Calculated properties

Calculations on the dissociative attachment process e + FCN → F⁻ + CN in the gas phase (parent molecule: cyanogen fluoride) with B2GP-PLYP-D3(BJ)//ωB97X-D3(BJ) (remark: not checked against measurements) yield a thermochemical threshold energy at 0 K of 2.00 eV.

With DD-PBE0 on HSE06 geometries, we obtain for Cu_Hf in monoclinic HfO2 (P2_1/c) (charge -1, spin 1, about C1 symmetry, nucleus: Hf with 7 O at 2.03 to 2.26 Å, 3.79 Å from the atom with the most spin) (remark: the ground state is unsure) a net spin on the atom (in its Voronoi cell) of 0.007 electrons.

Calculations on the surface reaction TiCl4(ads) + AlH3(ads) → AlH3Cl(ads) + TiCl3(ads) on Al-terminated Al3Ti(110) with harmonic transition-state theory on RPBE//rev-vdW-DF2 yield a log10 of the forward rate constant in s⁻¹ (200 °C, per site at unit coverages) of 5.7, a log10 of the forward rate constant in s⁻¹ (300 °C, per site at unit coverages) of 6.9, a log10 of the forward rate constant in s⁻¹ (400 °C, per site at unit coverages) of 7.7 and a log10 of the backward rate constant in s⁻¹ (300 °C, per site at unit coverages) of 7.1.

With CCSD(T)//ωB97X-D3(BJ), we obtain for bond scission in a free HSCH2CH2SH molecule to form CH2CH2SH and SH (parent molecule: 1,2-ethanedithiol) (remark: not checked against measurements) a bond dissociation energy at 0 K of 3.11 eV.

With PBEsol at r2SCAN's lattice, we obtain for the C_O-C_O complex in HfZrO4 (Pc) (polar orthorhombic phase, Hf and Zr in alternate (001) planes, charge 0, at a 4-fold site of O, C1 symmetry) a bond length C-C (at the defect) of 1.368 Å.

Calculations on an In atom (with a share of the trapped electrons; neighbours O at 2.20, 2.24, 2.26 and 2.34 Å; nearest metal Zn at 2.70 Å; 3.88 Å from the defect) at interstitial H (charge -1; as a hydroxyl; nearest metals In at 2.5 Å, In at 2.7 Å, Ga at 2.9 Å, In at 3.0 Å and Ga at 3.0 Å) in low-density a-InGaZnO4 model with ρ = 5.53 g·cm⁻³ with HSE06 ΔSCF on r2SCAN geometries (remark: not checked against measurements; a learned potential made the glass; it may ionize in a larger cell; metals trap two of the electrons, and in HSE06 such forms are almost never as stable as charge +1; without the cell's charged background, about 0.2 eV higher per unit of positive charge) yield a core-level In 3d binding-energy shift (relative to its element's mean in the defect-free film) of -0.70 eV.

Calculations on a regular Al-O bond near the interface of amorphous HfO2 on amorphous Al2O3 (0.3 Å into the amorphous Al2O3 from interface 2, total charge 0, reaction: among the atoms of Al-O + H2, a step that breaks H-H and forms Hf-H, Hf-H and O-H) with HSE06 (remark: one path at one site in one model; a more direct path may be much lower; not checked against measurements) yield a forward barrier of 1.37 eV and a reverse barrier of 0.53 eV.

Calculations on the reaction N-H* + SiPh(OMe)3 → N-SiPh(OMe)2* + MeOH (first ligand exchange) on β-Si3N4(0001) with 6.0 surface NH2 and 6.0 surface NH species per square nanometre (1.50 nm² cell) with HSE06-D3(BJ)//r2SCAN+rVV10 (remark: r2SCAN+rVV10 missed its lab check on barriers; a higher saddle may lie on the way) yield an activation barrier (from the adsorbed state) of 1.13 eV, a transition-state energy (relative to the separated reactants) of 0.30 eV, a reverse barrier (from the adsorbed products) of 1.11 eV and an overall barrier (largest rise from any state to a later one, desorption included) of 1.13 eV.